Computed values

HSE06 run on AgMgBa6 (space group I4/mmm, No. 139) finished: lowest optical phonon at the zone centre (negative if imaginary) = 32.55 cm⁻¹
SevenNet-0 (machine-learned potential) run on Cu7Ag (space group P-6m2, No. 187) finished: lowest optical phonon at the zone centre (negative if imaginary) = -76.24 cm⁻¹
HSE06 run on Al8Nb (space group I4/mmm, No. 139) finished: lowest optical phonon at the zone centre (negative if imaginary) = 104.6 cm⁻¹
PET-OMAD-S (machine-learned potential) run on In3Hf5 (space group Cmmm, No. 65) finished: lowest optical phonon at the zone centre (negative if imaginary) = 65.24 cm⁻¹